DFT results

InGa3Te3Se in No. 156, biaxial ε∥ = -1.5%, (0001) plane by rVV10 → ΔE vs. the undeformed cell 3.389 meV atom⁻¹, ⟨σ∥⟩ (tension positive) -1.198 GPa